We ran PET-OMAD-S (machine-learned potential) on the point defect Cu<sub>Ag</sub> (14-fold site) in SrAg<sub>6</sub>Sn<sub>2</sub> in P4/mmm, No. 123 (substitution level 1/24) and found that its substitution energy is 0.23 eV.

When the neutral point defect V<sub>La</sub> (next to 3 Sb and 3 Te) in La<sub>8</sub>SnSb<sub>3</sub>Te<sub>4</sub> in R-3m, No. 166 (32 atoms/cell) is calculated with MS1, the mean density of states in a window of roughly ±0.4 eV centred on E<sub>F</sub> is 0.284 states/eV per atom.

We ran r2SCAN meta-GGA on Y<sub>5</sub>ZrSb<sub>6</sub> in C2/m, No. 12 and found that its theoretical electronic band gap is 0.00 eV.

When the neutral point defect V<sub>Pd</sub> (site 2 of 2) in CaYPd<sub>6</sub> in P-6m2, No. 187 (24 atoms/cell) is calculated with DFT (PBEsol), the mean density of states in a window of roughly ±0.4 eV centred on E<sub>F</sub> is 0.680 states/eV per atom.